DFT results

- clean W(110) surface, MoCl5 adsorbed on a full inhibitor layer of diethyl disulfide (bound by Et2S2 → 2 C2H5S*; 2.7 per nm²), less one molecule per cell,, 1.48 nm² periodic slab model: r²SCAN+rVV10 (remark: not checked against measurements; the inhibitors move aside, over an unknown barrier) energy of molecular adsorption, with negative values meaning bound -6.82 eV
- a-SiO2 (4.1 OH/nm²), Mo(CO)6 adsorbed on a full inhibitor layer of butyltrihydroxysilane (bound by Si(nBu)(OH)3 + H* → SiC4H11O2* + H2O; 2.8 per nm²), 1.45 nm² periodic slab model: optB88-vdW//r²SCAN+rVV10 (remark: not checked against measurements; one patch of a glass that a learned potential made; the slab has a lower form) energy of molecular adsorption, with negative values meaning bound -0.91 eV
- clean Ru(0001) surface, (cyclopentadienyl)tris(dimethylamido)hafnium adsorbed on a full inhibitor layer of 1,2,4-triazole (bound by triazole → C2H3N3*; 3.8 per nm²), less one molecule per cell,, 1.57 nm² periodic slab model: r²SCAN+rVV10 (remark: not checked against measurements) energy of molecular adsorption, with negative values meaning bound -1.34 eV
- bare Cu(111), bis(cyclopentadienyl)cobalt adsorbed on a full inhibitor layer of acetic acid (bound by AcOH → C2H3O2* + ½ H2; 6.7 per nm²), less one molecule per cell,, 1.48 nm² cell: optB88-vdW//r²SCAN+rVV10 (remark: not checked against measurements) energy of molecular adsorption, with negative values meaning bound -0.96 eV